DFT results

C diffusion along the coincident-site Cu(111)/Al<sub>2</sub>O<sub>3</sub>(0001) heterointerface (Al-terminated α-Al<sub>2</sub>O<sub>3</sub>), matched at 13:4 surface cells, rotated by 13.9°, Al2O3 strained by -4.2% and -4.2% / RPBE (remark: the same calculation in r2SCAN missed its lab check; an idealized interface; the cell's two interfaces act on each other across the thin layer) / energy of the substitutional C above the most stable state of C there: 0.21 eV / energy of the interstitial C above the most stable state of C there: 0.00 eV
C diffusion along the coincidence interface of Rh(111) with Ta-terminated WC-type TaN(0001), matched at 16:13 surface cells, rotated by 13.9°, TaN strained by 1.5% and 1.5% / r²SCAN (remark: this method missed its lab check; an idealized interface; metastable, as the host can rebuild around the defect) / energy of the substitutional C above the most stable state of C there: 1.88 eV
C diffusion along the coincidence interface of Ru(0001) with Si-terminated 3C-SiC(111), matched at 4:3 surface cells, rotated by 30°, SiC strained by 1.4% and 1.4% / RPBE (remark: the same calculation in r2SCAN missed its lab check; an idealized interface) / energy of the substitutional C above the most stable state of C there: 1.22 eV / energy of the interstitial C above the most stable state of C there: 0.00 eV
C diffusion along the coincidence interface of Mo(110) with Si-terminated 3C-SiC(111), matched at 6:5 surface cells, rotated by 19.5°, SiC strained by 2.3% and 0.2% / PBEsol (remark: the same calculation in r2SCAN missed its lab check; an idealized interface) / energy of the substitutional C above the most stable state of C there: 1.07 eV / energy of the interstitial C above the most stable state of C there: 0.00 eV